| compound | space group | method | remark | result | experiment |
|---|---|---|---|---|---|
| KLi2Bi3Se6 | C2/m | r2SCAN+rVV10 | - | electrons per atom (filled shells, K 3p) 6.0; band centre from the valence band top (filled shells, K 3p) -13.10 eV; electrons per atom (filled shells, Bi 6s) 2.0; band centre from the valence band top (filled shells, Bi 6s) -9.97 eV; electrons per atom (filled shells, Bi 6p) 2.3; electrons per atom (filled shells, Se 4p) 4.8 | - |
| C₅H₃Cl₂NS₅ | P1̄ | r2SCAN+rVV10 | - | energy above hull 241 meV/atom; cohesive energy 4.27 eV/atom; density 1.97 g/cm³ | - |
| BaAgAuSiTe₄ | C2 | DFT-HSE06 | - | computed band gap 0.43 eV | - |
| Mg₅NiPd₄ | P4/mmm | DFT-r2SCAN | - | net moment 0.02 μB per atom | - |
| Rb₂Gd₂Te₃S | P3m1 | r2SCAN+rVV10 | - | energy of formation -1.73 eV per atom | - |
| SrCuThSe4 | P21/m | r2SCAN+rVV10 | - | states at Fermi level with spin-orbit coupling 0.08 per eV per atom | - |
| Au2TcBr6 | C2/c | r2SCAN+rVV10 | - | largest spin moment within a sphere 1.97 μB | - |
| LaAg2MnCl8 | P-1 | r2SCAN+U+rVV10 shifted to the HSE06 gap | - | refractive index at long wavelengths 2.05; electronic permittivity 4.19; refractive index at 589 nm 1.75; birefringence at long wavelengths 0.337; birefringence at 589 nm 0.663; onset of direct absorption at 1 per μm 1.59 eV | - |
| C₁₂H₁₀Br₂CdN₄S₂ | C2/c | r2SCAN+rVV10 | - | electron mass (at 6° from c) 12 m_e; electron mass (at 6° from the normal to the bc plane) 47 m_e | - |
| SrNiCu | P6̄m2 | DFT-r2SCAN | - | absorption of a small sphere in water (400 to 700 nm) 17 μm²/μm³; absorption of a small sphere in water (700 to 1350 nm) 6.6 μm²/μm³ | - |
| CaZnAl | C2/m | DFT-r2SCAN | - | elastic constant (C11) 95.3 GPa; elastic constant (C12) 22.8 GPa; elastic constant (C13) 30.1 GPa; elastic constant (C22) 117 GPa; elastic constant (C23) 32.6 GPa; elastic constant (C33) 96.3 GPa | - |
| RuAsSe | P2₁/c | DFT-r2SCAN | - | elastic constant (C11) 288 GPa; elastic constant (C12) 73.2 GPa; elastic constant (C13) 73.3 GPa; elastic constant (C22) 345 GPa; elastic constant (C23) 63.0 GPa; elastic constant (C33) 298 GPa | - |
| FeCoGaAl | Pmmm | DFT-r2SCAN | - | states at the Fermi level 0.41 per eV per atom | - |
| CoNi₃Rh₃ | P6₃/m | DFT-r2SCAN | - | nearest neighbours (Ni–Ni) 2.49 Å; nearest neighbours (Ni–Rh) 2.53 Å; nearest neighbours (Co–Rh) 2.59 Å | - |
| Ca2Pd2Sn | Fdd2 | DFT-r2SCAN | - | elastic constant (C44) 19.2 GPa; elastic constant (C55) 32.3 GPa; elastic constant (C66) 30.1 GPa | - |
| CrMnNiGa | F4̄3m | DFT-r2SCAN | - | electrons per atom (filled shells, Cr 3d) 5.2; band centre from the Fermi level (filled shells, Cr 3d) -2.52 eV; electrons per atom (filled shells, Mn 3d) 5.6; band centre from the Fermi level (filled shells, Mn 3d) -3.25 eV; electrons per atom (filled shells, Ni 3d) 8.8; band centre from the Fermi level (filled shells, Ni 3d) -2.61 eV | - |
| Cs4Rb3NaCl8 | R-3m | r2SCAN+rVV10 | - | energy above hull 53 meV/atom; cohesive energy 3.32 eV/atom; density 3.12 g/cm³ | - |
| CdI2-type MgI2 | P-3m1 | r2SCAN+rVV10 | - | shear modulus 10.5 GPa; Young's modulus 26.5 GPa; Poisson ratio 0.26; density 4.49 g/cm³; hydrostatic bulk modulus 16.2 GPa; universal anisotropy index 2.1 | density = 4.43 g/cm³ (hexagonal) |
| GaTeI | P2₁/c | r2SCAN+rVV10 | - | electrons per atom (filled shells, Ga 4s) 1.1; band centre from the valence band top (filled shells, Ga 4s) -6.50 eV; electrons per atom (filled shells, Ga 4p) 1.8; electrons per atom (filled shells, Te 5s) 1.7; band centre from the valence band top (filled shells, Te 5s) -10.48 eV; electrons per atom (filled shells, Te 5p) 4.1 | - |
| Tl3TmSe3 | P21/m | r2SCAN+rVV10 | 4f levels left out | energy above hull 6 meV/atom; density 7.91 g/cm³; formation energy with spin-orbit coupling -1.047 eV/atom | - |
| SrTeSe2 | Pm | r2SCAN+rVV10 | - | electron density of states mass 0.52 m_e; effective density of conduction states at 300 K 9.4e+18 per cm³; distance to the next conduction band 0.25 eV; hole mass 0.55 m_e; hole density of states mass 1.0 m_e; effective density of valence states at 300 K 2.6e+19 per cm³ | - |
| SrAgBi | P6₃/mmc | r2SCAN+rVV10 | - | electrons per atom (filled shells, Ag 4d) 9.9; band centre from the Fermi level (filled shells, Ag 4d) -5.44 eV; electrons per atom (filled shells, Bi 6s) 1.8; band centre from the Fermi level (filled shells, Bi 6s) -11.43 eV; electrons per atom (filled shells, Bi 6p) 4.6; band centre from the Fermi level (filled shells, Bi 6p) -2.61 eV | - |
| BaAl(PO₄)₂ | P3̄m1 | DFT-r2SCAN | - | computed band gap 0.00 eV | - |
| C7H6N2 | P21 | r2SCAN+rVV10 shifted to the HSE06 gap | - | refractive index at 589 nm (at 13° from a) 1.64; refractive index at 589 nm (along b) 1.93; refractive index at 589 nm (at 41° from c) 2.15 | - |